DFT results

At the r2SCAN level, the (01-15) BaSbO3 surface [R-3] (remark: perhaps lowered by a distortion) shows a surface energy of 0.35 J/m2. According to PBEsol, the (10-10) Y4AsSe3 surface [P6_3/mmc] has a surface energy of 0.86 J/m2. At the r2SCAN level, the (110) Mg2Ge5N8 surface [P2_1/m] shows a surface energy of 1.65 J/m2. According to r2SCAN, the (100) surface of beryllium sulfide (BeS3) [I-43m] (remark: may be polar) has a surface energy of 0.39 J/m2. According to r2SCAN, the (041) surface of yttrium ruthenium boride (Y2RuB6) [Pbam] has a surface energy of 2.31 J/m2. According to r2SCAN, the (0001) surface of molybdenum rhenium nitride (MoRe4N3) [P-6m2] has a surface energy of 1.10 J/m2. According to r2SCAN, the (11-20) MgBeMn2Ga4Mo3O16 surface [P3m1] has a surface energy of 1.44 J/m2. At the r2SCAN level, the (110) surface of ruthenium silicide (Ru2Si) [Fm-3m] shows a surface energy of 2.07 J/m2. At the r²SCAN+rVV10 level, the (10-13) Pb3SbTe2 surface [P-3m1] shows a surface energy of 0.38 J/m2. At the r2SCAN level, the (100) GdAlO3 perovskite surface shows a surface energy of 1.75 J/m2. At the r2SCAN level, the (001) Y4ZrRuRhN surface [I4mm] shows a surface energy of 0.80 J/m2. According to r2SCAN, the (101) anti-ThCr2Si2-type La2BiO2 surface has a surface energy of 0.67 J/m2. At the r2SCAN level, the (01-12) surface of titanium gallium carbide (Ti5Ga2C3) [R-3m] shows a surface energy of 2.05 J/m2. At the PBEsol level, the (201) surface of hafnium rhenium boride (Hf2ReB2) [P4/mbm] shows a surface energy of 3.20 J/m2. According to r²SCAN+rVV10, the (110) surface of half-Heusler LiMgSb [F-43m] has a surface energy of 0.66 J/m2. At the r2SCAN level, the (21-30) LiCu2Si3P3S3 surface [P31m] (remark: may be polar) shows a surface energy of 0.77 J/m2. According to r²SCAN+rVV10, the (111) Ag3Ge2Si3P6 surface [I-43m] (remark: may be polar) has a surface energy of 1.26 J/m2. According to r2SCAN, the (0001) surface of titanium beryllium germanide (Ti2Be3Ge) [P6_3/mmc] has a surface energy of 1.97 J/m2. At the r²SCAN+rVV10 level, the (1-10) surface of (C2H6)(CH4)(HCl)2(PBrF2) [P1] (remark: perhaps lowered by a distortion) shows a surface energy of 0.09 J/m2. At the r²SCAN+rVV10 level, the (11-1) surface of Cs2CdGeTe4 [C2/c] (remark: perhaps lowered by a distortion) shows a surface energy of 0.28 J/m2. At the r2SCAN level, the (01-15) surface of iridium platinum antimonide (IrPtSb3) [R-3] shows a surface energy of 0.90 J/m2. At the r2SCAN level, the (01-12) surface of cobalt aluminum oxide (CoAlO3) [R-3] (without spin polarization) shows a surface energy of 1.86 J/m2. At the r2SCAN level, the (111) intermetallic Mo10Re3Al surface [P4/mmm] shows a surface energy of 3.02 J/m2. At the r2SCAN level, the (01-15) CuPt-ordered Ga0.5Al0.5As surface [R3m] (remark: may be polar) shows a surface energy of 1.05 J/m2.